Q: What does HISS give for an O vacancy near the interface of orthorhombic HfO2(100) on amorphous SiO2 (0.3 Å into the orthorhombic HfO2 from interface 2, total charge +1, reaction: H in the O vacancy → the vacancy + H on a nearby anion) (remark: one path at one site in one model; not checked against measurements)?
A: The forward activation energy is 2.44 eV, the back-reaction barrier, Eb,rev is 1.30 eV and the reaction energy is 1.14 eV.

Task: estimate the HISS result for a Si dangling bond (backed by three Si, a model of the Pb1 centre) near the interface of SiO₂ on (001) silicon (model 2) (1.1 Å into the Si from interface 2, total charge 0, reaction: Si• + HF → Si-F + H) (remark: one path at one site in one model; the released atom ends up bonded, not free; an end point may not be fully relaxed; not checked against measurements).
Answer: forward activation energy 1.48 eV

Task: estimate the HISS result for a regular Al–O bond near the Al₂O₃/As-terminated In₀.₅Ga₀.₅As(001) interface (1.7 Å into the amorphous Al2O3 from interface 1, the upper As-terminated (001) face of In0.5Ga0.5As against Al2O3, total charge 0, reaction: Al-O + H2 → Al-H + H-O) (remark: one path at one site in one model; may include a change elsewhere in the stack; not checked against measurements).
Answer: forward activation energy 1.13 eV, back-reaction barrier, Eb,rev 1.82 eV and reaction energy -0.69 eV

Task: estimate the r2SCAN+rVV10 result for an O vacancy near the interface of Al-doped HfO₂/SiO₂ on Si(001) (0.8 Å into the amorphous SiO2 from interface 2, the first interface of SiO2 with HfO2, total charge 0, reaction: Si-Si + H2 → Si-H + H-Si) (remark: one path at one site in one model; may include a change elsewhere in the stack; not checked against measurements).
Answer: forward activation energy 2.63 eV, back-reaction barrier, Eb,rev 2.89 eV and reaction energy -0.26 eV